First-principles data

formula, symmetry, case, method, remark, result
zinc-blende indium monophosphide, "F-43m, cubic", "point defect Rh_In, ground-state structure at each charge state q", HSE06, -, "change in charged-state formation energy at EF = VBM, q = -1, hydrostatic ΔV/V = -1.5% -93 meV; change in charged-state formation energy at EF = VBM, q = -1, hydrostatic ΔV/V = +1.5% 88 meV; change in defect formation energy at -2% biaxial strain in the (001) plane, most favorable orientation, charge state -1, Fermi level at the VBM -192 meV; change in defect formation energy at +2% biaxial strain in the (001) plane, most favorable orientation, charge state -1, Fermi level at the VBM -19 meV; formation enthalpy change of the defect in charge state -1 with uniaxial loading along [110] to -1% strain, preferred orientation, Fermi energy at the valence-band edge -80 meV; formation enthalpy change of the defect in charge state -1 with uniaxial loading along [110] to +1% strain, preferred orientation, Fermi energy at the valence-band edge -5 meV"
InGaZnO4, P2/m, "W on In's site next to a vacancy of Zn, Ga and Zn ordered in rows, charge 0, spin 1/2, on the In site with 6 O at a mean 2.19 Å, about C1 symmetry, nucleus: Zn with 5 O at 1.96 to 2.18 Å, 3.19 Å from the atom with the most spin", HSE06, "sensitive to the k-mesh; rough, as it's sensitive to the k-mesh; the isotropic part lacks core polarization", smallest-magnitude principal value of the ⁶⁷Zn hyperfine tensor 22.4 MHz; intermediate-magnitude principal value of the ⁶⁷Zn hyperfine tensor 22.5 MHz; ⁶⁷Zn HFC tensor eigenvalue of greatest magnitude 23.4 MHz
HfSiO4 (hafnium(IV) silicate), "I41/amd, tetragonal", "V_O-Al_Si complex, charge 0, spin 1/2, about Cs symmetry, nucleus: Hf with 8 O at 2.11 to 2.28 Å, 3.63 Å from the atom with the most spin", r2SCAN on HSE06 geometries, -, integrated spin magnetization in the atom's Voronoi volume 0.007 electrons
single free layer of graphene, -, "one impact of a neutral 5 eV Cl atom, incident along the normal, aimed at a point 0.1 Å from the highest C atom, on a line that passes 0.10 Å from C at the top and 1.36 Å from C at the top, slab at 0 K, depths below the host's highest atom, negative above it", r2SCAN molecular dynamics, "one trajectory, not a mean", projectile kinetic energy Ek at time 1.3 fs 6.10 eV; projectile kinetic energy Ek at time 12.2 fs 6.14 eV; projectile kinetic energy Ek at time 23.1 fs 5.40 eV; projectile kinetic energy Ek at time 36.7 fs 1.25 eV; projectile kinetic energy Ek at time 38.6 fs 0.57 eV; projectile kinetic energy Ek at time 78.2 fs 1.13 eV
SiH3 on Mo(110) at an initial Cp coverage of 2.3 nm⁻², -, A = 1.75 nm², RPBE//rev-vdW-DF2, the same calculation in rev-vdW-DF2 missed its lab check on clean surfaces; the clean surface's cell may differ in width, coverage-induced change in adsorption energy from the clean surface (positive if weaker) 0.16 eV
a regular Ga atom (as a self-trapping site) near the interface of amorphous SiO2 on amorphous InGaZnO4, -, "2.0 Å into the amorphous InGaZnO4 from interface 1, at a site bonded to 4 O", HSE06, one site in one model, "spin-only total magnetic moment of the supercell, charge state 0 0.00 μ_B"
Ba4Zr3O10 member of the Ruddlesden-Popper homologous series, -, "(001) layer biaxially strained by 0%, I4/mmm space group", r2SCAN+rVV10, not checked against measurements, effective co-ordination number of zirconium 6; maximum displacement of zirconium atoms from their ideal sites 0.05 Å; maximum displacement of oxygen atoms from their ideal sites 0.05 Å
"SiH(OH)2-SiH3 + HF2⁻ + NH4⁺ (aqueous Si–Si cleavage, Si cluster model)", -, "3 additional explicit water molecules, 1 M preassociated etchant, associative pathway", DLPNO-CCSD(T)/CBS//B3LYP-D4 plus ωB97M-V/SMD solvation, this method missed its lab check, "G_rel of the reactant complex (RC) at 25 °C, with the infinitely separated reactants set to zero 18.7 kJ/mol; relative Gibbs energy of TS1 (Si-F formation, 25 °C, separated reactants taken as zero) 54.3 kJ/mol; relative free energy ΔG of the adduct IM1 at 25 °C (separated reactants taken as zero) 45.6 kJ/mol; ΔG(separated reactants → TS2) for Si–Si bond cleavage at 25 °C 66.7 kJ/mol; Gibbs energy of the 2nd intermediate with respect to the infinitely separated reactants at 25 °C (bond ruptured, new group attached to the centre) 48.2 kJ/mol; ΔG of the product complex vs. separated reactants (25 °C) -116.9 kJ/mol"
monoclinic HfO2, P21/c, "S on O's site next to Sn on Hf's site, charge -2, on the O site with 3 Hf at 2.04 to 2.14 Å", r2SCAN, -, net Bader charge of one oxygen atom located 3.0 Å from the centre of the defect -1.29 e; average Bader charge of 2 O atoms 3.5 Å from the defect center -1.34 e; average Bader charge of 2 O atoms 3.6 Å from the defect center -1.35 e; net Bader charge of one oxygen atom located 3.8 Å from the centre of the defect -1.35 e; net Bader charge of one oxygen atom located 3.9 Å from the centre of the defect -1.29 e; net Bader charge of one hafnium atom located 4.1 Å from the centre of the defect 2.62 e
gas-phase dissociation P(SiMe3)Cl2 → PCl2 + SiMe3, -, -, r2SCAN-D4//ωB97X-D3(BJ), not checked against measurements, bond cleavage energy at 0 K 2.67 eV
monoclinic HfO2(010) between TiN(001) electrodes, -, "O atom (bonded to 1 Si at 1.68 Å, 2 Hf at 2.18 to 2.26 Å and 1 Ti at 2.34 Å; bonded to the added Si; 2.3 Å into the monoclinic HfO2(010) from the electrode's outer plane) at Si on Hf's site (3.1 Å into the monoclinic HfO2(010) from the electrode's outer plane) in a stack", r2SCAN ΔSCF, "atoms' shifts narrowly missed their lab check; one small model of the interface; the stack has a lower, rebuilt form; includes a wider rearrangement of the stack", O 1s core-level shift (CLS) referenced to the same atom in the defect-free cell 1.24 eV
bilayer of GaSe-type GaInS2 (S-In-Ga-S from the bottom) on ZrS2 in AbC AccA stacking, -, "stacking sequence read from the bottom up, capital letters denote anions, lattice-matched by strain", optB86b-vdW, not checked against measurements, vertical separation between the closest atomic planes of neighboring layers 2.973 Å; electrostatic potential step Δφ across the slab (vacuum above minus below) 386.4 mV; interlayer shear frequency ωS in the rigid-layer model 17.1 cm^-1; interlayer breathing mode of rigid layers 35.1 cm^-1
alpha-quartz SiO2, P3221, "Sn on Si's site next to interstitial Cu, charge +2, spin 1/2, about C1 symmetry, nucleus: Cu with 4 O at 1.87 to 2.22 Å, part of the defect and with the most spin", HSE06, "transition-metal guests' couplings missed their lab check; much of the isotropic part may be the PAW potential's error; the orbital term is left out, and may be large", smallest-magnitude principal value of the ⁶³Cu hyperfine tensor -40.3 MHz; principal copper-63 hyperfine component of intermediate magnitude -447 MHz; largest-magnitude principal value of the ⁶³Cu hyperfine tensor 597 MHz; core spin-polarization contribution to A_iso(⁶³Cu) -236 MHz
atomic N adsorbed on Ir(211) precovered with 9.1 NH per nm², -, 1.09 nm² cell, rev-vdW-DF2, -, net Bader charge of the adsorbate -0.75 e; Δφ on adsorption 0.34 eV; wavenumber of the stiffest harmonic adsorbate mode 555 cm^-1
pristine (010) facet of Pnma NiSi (smallest lattice constant b), -, "N atom (bonded to 2 H and C, and to Si of the surface) of intact adsorbed tBuNH2, coverage 0.89 × 10¹⁴ cm⁻²", RPBE ΔSCF on r2SCAN+rVV10 geometries, "its lab check passed, but had no case like this; the thin slab distorts; the surface is metastable, as it has a lower form", "EB(N 1s) (EF = 0, calibrated to one experimental line) 400.59 eV"
layered hexagonal (held flat) GaN with Li on 4.17% of the cation sites and Ti on 8.33% of the cation sites, -, "stress-free, one quasi-random Ga42Ti4Li2N48 cell", r2SCAN+rVV10, -, ECN(N) 3.7; mean bond distance of N to its bonded neighbours 1.954 Å